bare Co(0001), reaction HfCp2Cl2 → C10H9Cl2Hf* + H* (by C-H scission; HfCp2Cl2 = dichlorobis(cyclopentadienyl)hafnium), 0.84 nm² cell, gas at 10 Pa by transition-state theory on rev-vdW-DF2//r2SCAN+rVV10 (remark: this method missed its lab check on sticking probabilities; assumes that the H is carried off; crowded by its periodic images; the adsorbed molecule has a nearly broken bond; with estimated vibrations) => log10 of the site-normalised net rate (s⁻¹) at 150 °C, parallel reactions not considered 1.9, log10 of the site-normalised net rate (s⁻¹) at 250 °C, parallel reactions not considered 3.6, log10 of the site-normalised net rate (s⁻¹) at 350 °C, parallel reactions not considered 4.0, log10 of the site-normalised net rate (s⁻¹) at 450 °C, parallel reactions not considered 3.8